When Y3ScGa4O12 (Pm) (on the lattice of Y3ScAl4O12) is calculated with r²SCAN, the polycrystalline shear modulus in the Voigt-Reuss-Hill approximation is 111.4 GPa, the Hill-averaged Young's modulus is 294.8 GPa, the Poisson's ratio ν<sub>H</sub> in the Hill approximation is 0.323, the longitudinal sound velocity v<sub>l</sub> (polycrystalline) is 8.094 km/s and the isotropic aggregate V<sub>S</sub> is 4.136 km/s.
We ran MACE-MPA-0 (machine-learned potential) on In<sub>4</sub>SiO<sub>8</sub> (C2/m) and found that its polycrystalline shear modulus in the Voigt-Reuss-Hill approximation is 39.71 GPa, its Hill-averaged Young's modulus is 104.8 GPa, its Poisson's ratio ν<sub>H</sub> in the Hill approximation is 0.319, its longitudinal sound velocity v<sub>l</sub> (polycrystalline) is 5.094 km/s, its isotropic aggregate V<sub>S</sub> is 2.625 km/s and its Debye temperature derived from elastic moduli is 366.3 K.
We ran PET-OMat-S (machine-learned potential) on CoCrGe (P-62m) and found that its polycrystalline shear modulus in the Voigt-Reuss-Hill approximation is 67.28 GPa, its Hill-averaged Young's modulus is 174.3 GPa, its C<sub>11</sub> is 217.0 GPa, its C<sub>12</sub> is 83.82 GPa, its C<sub>13</sub> is 117.8 GPa and its C<sub>33</sub> is 205.1 GPa.
We ran MACE-MPA-0 (machine-learned potential) on TiGeO<sub>4</sub> (I-4) and found that its polycrystalline shear modulus in the Voigt-Reuss-Hill approximation is 11.34 GPa, its Hill-averaged Young's modulus is 27.88 GPa, its C<sub>11</sub> is 40.13 GPa, its C<sub>12</sub> is -9.08 GPa, its C<sub>13</sub> is 14.29 GPa and its C<sub>33</sub> is 50.36 GPa.